First-principles data

According to GGA-PBEsol, a (010) slab of HfSi4Ti (Amm2) (7.2 Å thin film) has a surface energy γ of 2.17 J m-2. At the GGA-PBEsol level, the (110) surface of LiAg2Ge (Fm-3m) (9.1 Å film) (remark: doubtful: it includes the strain energy of another functional's geometry) shows a surface energy γ of 0.82 J m-2. According to DFT-LDA, a (010) slab of Si2TiZr (Pmn21) (20.1 Å thin film) (remark: doubtful: it includes the strain energy of another functional's geometry) has a surface energy γ of 2.79 J m-2. According to PET-OMAD-S (machine-learned potential), a (010) slab of C5HfNb2Ta2 (Imm2) (4.5 Å thin film) has a surface energy γ of 1.76 J m-2. According to PET-OMat-S (machine-learned potential), a (11-20) slab of AgBr2Cu (R3m) (4.1 Å thin film) has a surface energy γ of 0.06 J m-2. According to EAM (force field), a (001) slab of Mo2W3 (C2/m) (5.0 Å thin film) has a surface energy γ of 2.56 J m-2. According to GGA-PBEsol, a (110) slab of AuGaLi (F-43m) (10.6 Å thin film) has a surface energy γ of 0.71 J m-2. At the PBEsol+U level, a (11-20) slab of CNbOV (R3m) (9.1 Å thin film) (remark: doubtful: it includes the strain energy of another functional's geometry) shows a surface energy γ of 2.36 J m-2. According to GGA-PBE, the (10-10) surface of TaTiB2 (R-3m) (5.6 Å film) has a surface energy γ of 2.24 J m-2. At the r²SCAN level, a (11-20) slab of H2LaNiSn (P63/mmc) (4.4 Å thin film) shows a surface energy γ of 1.12 J m-2. At the GGA-PBE level, a (100) slab of GeMoSi (Pmn21) (10.1 Å thin film) (remark: doubtful: it includes the strain energy of another functional's geometry) shows a surface energy γ of 1.96 J m-2. At the GGA-PBE level, a (110) slab of L21 GeMnNi2 (4.1 Å thin film) shows a surface energy γ of 1.29 J m-2. At the MACE-MPA-0 (machine-learned potential) level, a (100) slab of HfN6Ti5 (C2/m) (13.6 Å thin film) shows a surface energy γ of 2.52 J m-2. According to r2SCAN+D3(BJ)-ATM, a (10-10) slab of Al5As6Ga (P31m) (12.1 Å thin film) (remark: doubtful: it includes the strain energy of another functional's geometry) has a surface energy γ of 0.89 J m-2. According to GGA-PBEsol, a (100) slab of GeMg6SiSn (Imm2) (6.9 Å thin film) (remark: doubtful: it includes the strain energy of another functional's geometry) has a surface energy γ of 0.82 J m-2. At the PET-OMAD-S (machine-learned potential) level, a (100) slab of Mg2N4SiSn (I-4) (4.7 Å thin film) shows a surface energy γ of 1.56 J m-2.